r2SCAN+rVV10 run on VMo2O6 [P42/mnm] finished: shear modulus = 123 GPa, Young's modulus = 320 GPa
DFT (r2SCAN) run on BeGa2S4 [I-4] finished: shear modulus = 40 GPa, Young's modulus = 98 GPa